Calculated properties

Compound; System; Method; Remark; Result
amorphous InGaZnO_x (In/Ga/Zn molar ratio 1/4/1); "Ga atom (neighbours O at 1.77, 1.87 and 1.90 Å; H at 1.74 Å; nearest metal Ga at 3.15 Å; 1.74 Å from the defect) at an O vacancy holding one H (charge +1; as H on metal; the missing O was bonded to 1 In and 2 Ga; nearest metals Ga at 1.8 Å, Ga at 1.9 Å, In at 2.4 Å, Ga at 3.2 Å and Ga at 3.5 Å)"; LAK on r2SCAN geometries; "such values missed their lab check; a learned potential made the glass"; "NQCC C_Q for Ga-71 -24.9 MHz; η (EFG) 0.78"
amorphous Ga2O3; "Ga atom (bonded to 4 O; 2.94 Å from the defect) at interstitial H (charge -1; as a hydroxyl; nearest metals Ga at 2.4 Å, Ga at 2.5 Å, Ga at 2.7 Å, Ga at 2.7 Å and Ga at 2.8 Å)"; LAK on r2SCAN geometries; "such values missed their lab check; a learned potential made the glass; metals trap two of the electrons; the sign means little, as η is near 1"; NQCC C_Q for Ga-71 20.4 MHz
a-GaZnO (Ga:Zn = 5:1); "Ga atom (bonded to 4 O; 2.68 Å from the defect) at an O vacancy (charge +2; the missing O was bonded to 3 Ga; nearest metals Ga at 2.0 Å, Ga at 2.1 Å, Ga at 2.7 Å, Ga at 2.7 Å and Zn at 3.2 Å)"; LAK on r2SCAN geometries; "such values missed their lab check; a learned potential made the glass"; NQCC C_Q for Ga-71 13.4 MHz
a-GaZnO (Ga:Zn = 1:1); "Ga atom (bonded to 5 O; to 4 O without the defect; 3.31 Å from the defect) at an O vacancy (charge +2; the missing O was bonded to 2 Ga and 2 Zn; nearest metals Ga at 1.9 Å, Zn at 2.2 Å, Zn at 2.3 Å, Ga at 3.3 Å and Zn at 3.6 Å)"; r2SCAN; "such values missed their lab check; a learned potential made the glass; includes a lasting rearrangement of the glass"; "NQCC C_Q for Ga-71 -14.1 MHz; η (EFG) 0.58"
a-InGaO (In:Ga = 1:5); Ga atom (bonded to 4 O at 1.81 to 1.86 Å) (the higher in coupling of 2 such), no defects, quench #3; HSE06 on r2SCAN geometries; "such values missed their lab check; a learned potential made the glass"; NQCC C_Q for Ga-71 17.0 MHz
a-GaZnO (Ga:Zn = 1:2); Ga atom (bonded to 4 O at 1.81 to 1.87 Å), no defects, quench #3; r2SCAN; "such values missed their lab check; a learned potential made the glass"; "NQCC C_Q for Ga-71 -14.7 MHz; η (EFG) 0.52"
a-GaZnO (Ga:Zn = 2:1); "Ga atom (bonded to 4 O; 3.66 Å from the defect) at interstitial H (charge -1; as H on metal; nearest metals Ga at 1.6 Å, Zn at 1.8 Å, Ga at 2.9 Å, Ga at 3.2 Å and Zn at 3.2 Å)"; HSE06 on r2SCAN geometries; "such values missed their lab check; a learned potential made the glass; usually not the lowest form at this charge"; NQCC C_Q for Ga-71 -16.0 MHz